Calculated properties

PdAuGe2 (P-3m1) by r2SCAN => real part of the dielectric constant at a wavelength of 633 nm -16, imaginary dielectric function ε_2(633 nm) 21
C₁₂H₁₀O₄PbS₂ (#15) by r2SCAN+rVV10 shifted to the HSE06 gap => real part of the refractive index for E ∥ b at 589 nm 1.89, index of refraction along a at a wavelength of 589 nm 2.18, refractive index along the c axis at 589 nm 2.70